compound  space group  system  theory  remark  substitution energy [eV]
MoSi2-type Cr2Al  -  zinc dopant on an aluminum site, substituted fraction x = 1/9  DFT-PBEsol  -  0.85
Ag3AsS4  Pmn21, no. 31  tungsten dopant on a silver site (site 2 of 2), substituted fraction x = 1/12  DFT-HSE06  -  0.43
MgY3O  R-3m  Ca substituting for Mg, 1 in 7  r2SCAN+SOC  doubtful: it includes the strain energy of another functional's geometry  1.89
Mg3Cd3S5Se  Pm, no. 6  aluminum dopant on a magnesium site (site 3 of 3), substituted fraction x = 1/6  DFT-HSE06  doubtful: it includes the strain energy of another functional's geometry  2.34